First-principles data

formula; case; theory; remark; lg(k/s⁻¹) at 100 °C; lg(k/s⁻¹) at 200 °C; lg(k/s⁻¹) at 300 °C; lg(k/s⁻¹) at 400 °C
amorphous SiO2 with 4.1 OH per nm²; "reaction O-H* + (O)2MoCl3* → (O)3MoCl2* + HCl (later ligand exchange; following O-H* + MoCl5 → O-MoCl4* + HCl and then O-H* + O-MoCl4* → (O)2MoCl3* + HCl; the grafted Mo is bonded to two O of the surface), 1.45 nm² cell"; transition-state theory on r2SCAN+rVV10; "this method missed its lab check on barriers; one patch of a glass that a learned potential made; the products lie above the transition state"; 2.4; 4.4; 5.6; 6.5